Simulation summary

Q: What does r2SCAN give for neodymium-doped ZrO2, monoclinic P21/c polymorph, 6.25% cation-site substitution, 1.56% of O sites vacant as compensation (epitaxially strained to the (001) plane of the polar phase at 0% biaxial strain, in its own lowest-energy orientation, single Zr30Nd2O63 SQS) (remark: not checked against measurements)?
A: The min(apc, bpc, cpc) is 5.096 Å, the intermediate pseudo-cubic cell parameter is 5.311 Å and the largest of the three pseudocubic cell lengths is 5.330 Å.

Task: estimate the r2SCAN result for HfO2 in the antipolar Pbca structure, dual-substituted on the cation sublattice with 6.25% Y and 6.25% Nb (epitaxially strained to the (001) plane of the polar phase at 0% biaxial strain, in its own lowest-energy orientation, single Hf28Y2Nb2O64 SQS) (remark: not checked against measurements).
Answer: min(apc, bpc, cpc) 5.020 Å, intermediate pseudo-cubic cell parameter 5.043 Å and largest of the three pseudocubic cell lengths 5.257 Å

Q: What does LDA give for the P21/c monoclinic phase of Hf0.5Zr0.5O2 with Y dopants on 3.12% of cation sites and P co-dopants on 3.12% (no applied stress, one SQS realization with cell contents Hf15Zr15YPO64) (remark: not checked against measurements)?
A: The min(apc, bpc, cpc) is 5.091 Å, the intermediate pseudo-cubic cell parameter is 5.137 Å and the largest of the three pseudocubic cell lengths is 5.257 Å.

Q: What does r2SCAN give for polar orthorhombic (Pca21) ZrO2 with N on 3.12% of the anion sites and compensating vacancies on 1.56% of the O sites (pseudomorphic to the polar phase's (001) plane biaxially strained by 0%, adopting its own minimum-energy orientation, Zr32O61N2 cell) (remark: not checked against measurements)?
A: The min(apc, bpc, cpc) is 5.075 Å, the intermediate pseudo-cubic cell parameter is 5.115 Å and the largest of the three pseudocubic cell lengths is 5.281 Å.

Task: estimate the PBEsol result for antipolar orthorhombic (Pbca) ZrO2 with Al on 12.5% of the cation sites and compensating vacancies on 3.12% of the O sites (clamped to the polar phase's (001) plane at +2% biaxial strain, in its own lowest orientation, one quasi-random Zr28Al4O62 cell) (remark: not checked against measurements).
Answer: min(apc, bpc, cpc) 4.922 Å, intermediate pseudo-cubic cell parameter 5.120 Å and largest of the three pseudocubic cell lengths 5.329 Å

Task: estimate the r2SCAN result for monoclinic (P21/c) Hf0.75Zr0.25O2 with Si on 3.12% of the cation sites (stress-free, one quasi-random Hf23Zr8SiO64 cell) (remark: not checked against measurements).
Answer: min(apc, bpc, cpc) 5.115 Å, intermediate pseudo-cubic cell parameter 5.159 Å and largest of the three pseudocubic cell lengths 5.330 Å

Q: What does r2SCAN give for antipolar orthorhombic (Pbca) HfO2 doped with 6.25 cat.% Sc, charge-compensated by oxygen vacancies on 1.56% of the O sites (epitaxially strained to the (001) plane of the polar phase at 0% biaxial strain, in its own lowest-energy orientation, single Hf30Sc2O63 SQS) (remark: not checked against measurements)?
A: The min(apc, bpc, cpc) is 5.030 Å, the intermediate pseudo-cubic cell parameter is 5.062 Å and the largest of the three pseudocubic cell lengths is 5.240 Å.

Q: What does LDA give for Si-doped monoclinic Hf0.25Zr0.75O2 (P21/c) with 3.12% of cation sites substituted (no applied stress, one SQS realization with cell contents Zr24Hf7SiO64) (remark: not checked against measurements)?
A: The min(apc, bpc, cpc) is 5.091 Å, the intermediate pseudo-cubic cell parameter is 5.141 Å and the largest of the three pseudocubic cell lengths is 5.264 Å.

Task: estimate the r2SCAN result for Pbcn-phase Hf0.75Zr0.25O2 with Mg substituting 6.25% of the cations, compensated by O vacancies at 3.12% of O sites (no applied stress, one SQS realization with cell contents Hf23Zr7Mg2O62) (remark: not checked against measurements).
Answer: min(apc, bpc, cpc) 4.925 Å, intermediate pseudo-cubic cell parameter 5.228 Å and largest of the three pseudocubic cell lengths 5.711 Å

Task: estimate the r2SCAN+rVV10 result for Pca2₁ Hf0.5Zr0.5O2 with 12.5% Y on cation sites, compensated by vacancies on 3.12% of O sites (epitaxially strained to the (111) plane of the polar phase at -2% biaxial strain, in its own lowest-energy orientation, single Hf14Zr14Y4O62 SQS) (remark: not checked against measurements).
Answer: min(apc, bpc, cpc) 5.066 Å, intermediate pseudo-cubic cell parameter 5.101 Å and largest of the three pseudocubic cell lengths 5.208 Å

Task: estimate the r2SCAN+rVV10 result for polar orthorhombic (Pca21) Hf0.5Zr0.5O2 with Ti on 12.5% of the cation sites (clamped to the polar phase's (111) plane at -2% biaxial strain, in its own lowest orientation, one quasi-random Hf14Zr14Ti4O64 cell) (remark: not checked against measurements).
Answer: min(apc, bpc, cpc) 4.972 Å, intermediate pseudo-cubic cell parameter 4.992 Å and largest of the three pseudocubic cell lengths 5.183 Å

Task: estimate the r2SCAN result for antipolar orthorhombic (Pbca) ZrO2 doped with 6.25 cat.% Mg, charge-compensated by oxygen vacancies on 3.12% of the O sites (epitaxially strained to the (001) plane of the polar phase at -2% biaxial strain, in its own lowest-energy orientation, single Zr30Mg2O62 SQS) (remark: not checked against measurements).
Answer: min(apc, bpc, cpc) 4.976 Å, intermediate pseudo-cubic cell parameter 5.152 Å and largest of the three pseudocubic cell lengths 5.251 Å

Task: estimate the PBEsol result for Hf0.5Zr0.5O2:(Al,Ta) in the polar Pca2₁ phase, on 6.25% and 6.25% of cation sites respectively (epitaxially strained to the (001) plane of the polar phase at +2% biaxial strain, in its own lowest-energy orientation, single Hf14Zr14Al2Ta2O64 SQS) (remark: not checked against measurements).
Answer: min(apc, bpc, cpc) 4.944 Å, intermediate pseudo-cubic cell parameter 5.096 Å and largest of the three pseudocubic cell lengths 5.348 Å

Task: estimate the LDA result for antipolar orthorhombic Pbca ZrO2 with a cerium cation fraction of 6.25% (epitaxially strained to the (001) plane of the polar phase at +3% biaxial strain, in its own lowest-energy orientation, single Zr30Ce2O64 SQS) (remark: not checked against measurements).
Answer: min(apc, bpc, cpc) 4.884 Å, intermediate pseudo-cubic cell parameter 5.195 Å and largest of the three pseudocubic cell lengths 5.386 Å

Q: What does r2SCAN give for Pca2₁ ZrO2 with 6.25% La on cation sites, compensated by vacancies on 1.56% of O sites (epitaxially strained to the (111) plane of the polar phase at 0% biaxial strain, in its own lowest-energy orientation, single Zr30La2O63 SQS) (remark: not checked against measurements)?
A: The min(apc, bpc, cpc) is 5.100 Å, the intermediate pseudo-cubic cell parameter is 5.149 Å and the largest of the three pseudocubic cell lengths is 5.313 Å.

Q: What does r2SCAN give for antipolar orthorhombic (Pbca) HfO2 doped with 6.25 cat.% Sr, charge-compensated by oxygen vacancies on 3.12% of the O sites (epitaxially strained to the (111) plane of the polar phase at +2% biaxial strain, in its own lowest-energy orientation, single Hf30Sr2O62 SQS) (remark: not checked against measurements)?
A: The min(apc, bpc, cpc) is 5.077 Å, the intermediate pseudo-cubic cell parameter is 5.154 Å and the largest of the three pseudocubic cell lengths is 5.300 Å.

Q: What does r2SCAN+rVV10 give for HfO2 in the antipolar Pbca structure, dual-substituted on the cation sublattice with 6.25% Ca and 6.25% W (no applied stress, one SQS realization with cell contents Hf28Ca2W2O64) (remark: not checked against measurements)?
A: The min(apc, bpc, cpc) is 5.000 Å, the intermediate pseudo-cubic cell parameter is 5.059 Å and the largest of the three pseudocubic cell lengths is 5.219 Å.

Task: estimate the HSE06 result for P21/c monoclinic Hf0.5Zr0.5O2 with cation-site La (12.5%) and anion-site F (6.25%) (no applied stress, one SQS realization with cell contents Hf14Zr14La4O60F4) (remark: not checked against measurements).
Answer: min(apc, bpc, cpc) 5.231 Å, intermediate pseudo-cubic cell parameter 5.248 Å and largest of the three pseudocubic cell lengths 5.398 Å

Task: estimate the LDA result for antipolar orthorhombic (Pbca) ZrO2 with Ba on 3.12% of the cation sites and Nb on 6.25% of the cation sites (stress-free, one quasi-random Zr29Nb2BaO64 cell) (remark: not checked against measurements).
Answer: min(apc, bpc, cpc) 4.999 Å, intermediate pseudo-cubic cell parameter 5.046 Å and largest of the three pseudocubic cell lengths 5.223 Å

Q: What does r2SCAN+rVV10 give for Pca2₁ HfO2 with 6.25% Er on cation sites, compensated by vacancies on 1.56% of O sites (epitaxially strained to the (001) plane of the polar phase at 0% biaxial strain, in its own lowest-energy orientation, single Hf30Er2O63 SQS) (remark: not checked against measurements)?
A: The min(apc, bpc, cpc) is 5.032 Å, the intermediate pseudo-cubic cell parameter is 5.071 Å and the largest of the three pseudocubic cell lengths is 5.244 Å.

Q: What does LDA give for Pca2₁ ZrO2 with 6.25% Ga on cation sites, compensated by vacancies on 1.56% of O sites (epitaxially strained to the (111) plane of the polar phase at 0% biaxial strain, in its own lowest-energy orientation, single Zr30Ga2O63 SQS) (remark: not checked against measurements)?
A: The min(apc, bpc, cpc) is 5.007 Å, the intermediate pseudo-cubic cell parameter is 5.020 Å and the largest of the three pseudocubic cell lengths is 5.199 Å.

Task: estimate the LDA result for Sr+Ta co-substituted ZrO2 with the tetragonal P42/nmc structure (cation-site fractions: 6.25% Sr, 12.5% Ta) (no applied stress, one SQS realization with cell contents Zr26Ta4Sr2O64) (remark: not checked against measurements).
Answer: min(apc, bpc, cpc) 5.051 Å, intermediate pseudo-cubic cell parameter 5.065 Å and largest of the three pseudocubic cell lengths 5.123 Å

Task: estimate the LDA result for HfO2:Al,Gd (P21/c monoclinic), Al on 6.25% and Gd on 6.25% of cation sites, compensating vacancies on 3.12% of O sites (no applied stress, one SQS realization with cell contents Hf28Al2Gd2O62) (remark: not checked against measurements).
Answer: min(apc, bpc, cpc) 5.084 Å, intermediate pseudo-cubic cell parameter 5.094 Å and largest of the three pseudocubic cell lengths 5.271 Å